crystal  symmetry  case  method  remark  result
zinc-blende GaAs  -  Zn<sub>Ga</sub>–Ga<sub>As</sub> center, charge 0, spin 1/2, about Cs symmetry, nucleus: As with 4 Ga at 2.46 to 2.48 Å, 3.77 Å from the atom with the most spin, mean of 2 alike  DD-PBE0 on HSE06 geometries  probably depends on the cell's size  ⁷⁵As NQCC 21.5 MHz; N↑ − N↓ in the atom's Voronoi cell 0.028 electrons
a-In-Zn-O (cation ratio In:Zn = 2:1)  -  O atom (neighbours Zn at 2.06 Å (which has 4 O), In at 2.17 Å (5 O), In at 2.18 Å (6 O), In at 2.18 Å (5 O); 3.25 Å from the defect) at an O vacancy (charge 0; the missing O was bonded to 3 In and 1 Zn; nearest metals In at 1.6 Å, Zn at 1.8 Å, In at 2.0 Å, In at 2.9 Å and In at 3.7 Å), 1 eV broadening, energies calibrated against the measured ZnO peak  r²SCAN with a full core hole  such values missed their lab check; a learned potential made the glass; includes a lasting rearrangement of the glass  O K-edge onset energy (σ = 0.25 Mb) 531.47 eV; centroid energy of the O K-edge absorption spectrum between 528 and 548 eV 538.13 eV; location of the 1st of 2 maxima in the O K-edge absorption cross-section 534.5 eV; E<sub>peak</sub> (O K-edge XAS, 2nd of 2 peaks) 538.3 eV
Ni<sub>3</sub>Si (nickel silicide)  Pm-3m  Bi diffusion via vacancies, starting from Bi_Ni + V_Ni, lowest-energy pair with Bi moved to the Si site  RPBE on r²SCAN geometries  not checked against measurements; an upper bound; activation energies built on it missed their lab check  migration barrier in all three dimensions 2.10 eV; highest transition-state energy among the impurity hops, referenced to the ground-state impurity–vacancy complex 1.20 eV
homogeneous gas-phase protolytic reaction between WO<sub>2</sub>Cl<sub>2</sub> and HBr producing WO<sub>2</sub>BrCl and HCl  -  -  transition-state theory with Eckart tunneling on ωB97M-V//ωB97X-D3(BJ)  this method missed its lab check on rates  base-10 logarithm of the limiting high-pressure rate constant k<sub>∞</sub> in cm³ molecule⁻¹ s⁻¹ at 100 °C -21.8; base-10 logarithm of the limiting high-pressure rate constant k<sub>∞</sub> in cm³ molecule⁻¹ s⁻¹ at 200 °C -20.0; base-10 logarithm of the limiting high-pressure rate constant k<sub>∞</sub> in cm³ molecule⁻¹ s⁻¹ at 300 °C -18.8; base-10 logarithm of the limiting high-pressure rate constant k<sub>∞</sub> in cm³ molecule⁻¹ s⁻¹ at 400 °C -18.0
regular near-interface Ge–Ge bond in GeO<sub>2</sub>/Ge(001) model 2  -  0.0 Å into the Ge from interface 1, total charge +1, reaction: Ge-H-Ge → Ge-Ge + H on a nearby anion  HISS + transition-state theory with a kT/h prefactor  one path at one site in one model; the products have a lower arrangement; not checked against measurements  log10(k<sub>rev</sub>/s⁻¹) with zero-point energy correction at 125 °C -15.7; log10(k<sub>rev</sub>/s⁻¹) with zero-point energy correction at 400 °C -3.8
additional S atom in a-Ti<sub>35</sub>Si<sub>22</sub>N<sub>43</sub>  -  averaged over cells, most stable site half occupied in equilibrium with ideal triplet S<sub>2</sub> gas  RPBE on rescaled r²SCAN geometries  not checked against measurements; a site's energy may be too low, if the glass itself settled; a most stable site has a host atom moved to another place, and a lower one may have been missed; the glass itself settled at a site, which makes this unsure; a learned potential made the glass  decimal logarithm of the gas-phase pressure in bar at 25 °C -47.0; decimal logarithm of the gas-phase pressure in bar at 100 °C -35.6; decimal logarithm of the gas-phase pressure in bar at 400 °C -15.5
pristine InP(110)  -  I atom (bonded to In of the surface) of reacted SiH2I2 (split into H2ISi (on In and P) and I (on In)), adsorbed at a surface density of 0.68 × 10¹⁴ per cm²  PBEsol ΔSCF on r²SCAN+rVV10 geometries  its lab check passed, but had no case like this; other products may be lower  binding energy E<sub>b</sub> of the iodine 3d5/2 level with respect to the vacuum level of the surface without adsorbates (calibrated to one measured line) 623.84 eV
β-Si<sub>3</sub>N<sub>4</sub>(0001) termination carrying 6.0 NH<sub>2</sub> + 6.0 NH per nm²  -  O atom (in C4FeO4; bonded to C; one of 4 alike) of the adsorbed product of the step Fe(CO)5 → Fe(CO)4* + CO, adsorbed at a surface density of 0.67 × 10¹⁴ per cm²  PBEsol ΔSCF on r²SCAN+rVV10 geometries  its lab check passed, but had no case like this; the product may have lower forms; less sure, as electrons probably drifted into a level that the hole pulls down  binding energy E<sub>b</sub> of the oxygen 1s level with respect to the vacuum level of the surface without adsorbates (calibrated to one measured line) 537.06 eV
OsAl intermetallic  Pm-3m  Pt<sub>Al</sub>  PBEsol on r²SCAN geometries  not checked against measurements  Pt impurity formation energy, referenced to bulk Pt and bulk Al 1.65 eV
diffusion of the interstitial H along the coincidence interface of C54 TiSi2(001) with Ta-terminated WC-type TaN(0001)  -  7:19 surface cell match, 4.2° rotation, TaN strained by -1.2% and -1.8%, a < b < c setting  DFT (PBEsol)  the same calculation in r2SCAN missed its lab check; an idealized interface; not relaxed in its magnetic state  migration energy barrier in the [110] direction 0.75 eV; migration energy barrier for the in-plane direction perpendicular to [110] 0.75 eV; lowest activation energy for migration along the boundary minus that in the bulk 0.31 eV; migration barrier in the easiest direction minus the bulk's, plus the segregation energy -0.35 eV
Ge(111), with one H on each top Ge atom  -  etch step (*Ge)GeH2Cl + H(g) → *Ge• + GeH3Cl(g) (H• breaking the last Ge-Ge back bond), 1.25 nm² cell  HSE06-D3(BJ)//r²SCAN+rVV10 with a CCSD(T) cluster correction  this method missed its lab check on barriers; semilocal DFT tends to lower or remove radicals' barriers  activation energy from the adsorbed state 0.30 eV; transition-state energy relative to the separated reactants 0.29 eV; reverse activation barrier relative to the adsorbed products 1.44 eV; overall barrier height with desorption, max(E<sub>j</sub> − E<sub>i</sub>) for state j after state i 0.34 eV
perovskite (CaTiO<sub>3</sub>)_8 containing 1 substitutional C at Ti positions  -  no residual stress, S.G. P1, a ≤ b ≤ c in the pseudocubic frame  PBEsol on r²SCAN+rVV10 geometries  not checked against measurements  avg. Ca Born effective charge (BEC, aa component) 2.44 e; mean Ca BEC along b 2.44 e; average dynamical effective charge of calcium in the c direction 2.48 e; avg. Ti Born effective charge (BEC, aa component) 6.15 e; mean Ti BEC along b 6.07 e; average dynamical effective charge of titanium in the c direction 6.02 e
α-cristobalite SiO<sub>2</sub>(101) surface with 4.9 single silanol groups per nm²  -  band of the skeletal bend at CH bonded to two C (the lower in wavenumber of 2 such; one mode per cell) at the reacting site after the step O-H* + SiPh(OMe)3 → O-SiPh(OMe)2* + MeOH, slab model with a cell area of 1.6 nm²  r²SCAN+rVV10  not checked against measurements; the product may have lower forms  IR intensity per cell with the field normal to the surface 3.6 km/mol
theta-Al<sub>2</sub>O<sub>3</sub>  C2/m  Mg<sub>Al</sub>–F<sub>O</sub> center, charge -1, spin 1/2, on the O site with 3 Al at a mean 1.83 Å and the Al site with 6 O at a mean 1.93 Å, about C1 symmetry, nucleus: O with 3 Al at 1.77 to 1.80 Å, 1.77 Å from the atom with the most spin  r²SCAN on HSE06 geometries  this charge is never the stable one; in a test radical the isotropic part was over 25% off the all-electron value  ¹⁷O isotropic hyperfine coupling constant -162 MHz; anisotropic ¹⁷O hyperfine coupling constant b (A∥ = a + 2b) -11.9 MHz
m-HfO<sub>2</sub>  -  F<sub>O</sub>–Ba<sub>Hf</sub> center, O site with Hf coordination number 3 and average bond distance 2.08 Å, supercell moment 0 μB for charge +1, 1 μB for charge 0  r2SCAN meta-GGA  one charge is never the lowest (negative U); such energies were too low in their lab check  vertical photoluminescence energy for electron capture at charge +1 0.38 eV
4H-SiC  -  O<sub>i</sub>–Vac<sub>Si</sub> center, hexagonal Si site, spin moment 0 μB in charge state 0 and 1 μB in charge state -1  HISS  the same atoms are lower as another defect; the spin is unsure; may be a broken-symmetry spin state  mass-weighted lattice relaxation ΔQ between the 0 and -1 charge states 1.62 amu^½ Å; largest atomic displacement between the 0 and -1 charge states 0.33 Å